DFT results

| compound | space group | system | theory | remark | result |
|---|---|---|---|---|---|
| CoTeBr | Pmmn | - | DFT (LDA) | doubtful: it includes the strain energy of another functional's geometry | E$_f$ -0.44 eV atom⁻¹ |
| SrMg2In9 | P4/mmm | neutral Mg-on-In antisite (site 4 of 4), 24-atom cell | DFT-HSE06 | - | electronic DOS in a window of about ±0.4 eV centered on the Fermi energy 0.375 states/eV per atom |
| Ti$_8$Si(100) surface | I4/mmm | 12.9 Å thin film | DFT-r2SCAN | - | mean nearest-neighbour (NN) spacing 2.702 Å; film thickness measured between the outermost atomic centers 11.41 Å; separation of the closest pair of atoms 2.315 Å |
| MgCd2ZnSe4 | P-42m | neutral Se vacancy, 32-atom cell, from the pure elements | r²SCAN+rVV10 | doubtful: it includes the strain energy of another functional's geometry | defect formation energy 3.21 eV |
| Ni4Cu | I4/m | (110) surface, 3.9 Å film | DFT-r2SCAN | - | calculated E$_g$ 0.00 eV |
| ordered Mo$_{1.5}$W$_{1.5}$Si | R32 | - | DFT-r2SCAN | - | bulk modulus K 281 GPa |
| LaPdHg(10-10) surface | P-62m | 6.7 Å thin film | SCAN+rVV10 | doubtful: it includes the strain energy of another functional's geometry | specific surface energy 1.28 J/m2 |
| GeSb$_3$Se$_6$ | P1 | point defect In$_\text{Sb}$ (site 2 of 3), 1 of 9 replaced | vdW-DF2 | doubtful: it includes the strain energy of another functional's geometry | substitution energy E$_{sub}$ 0.00 eV |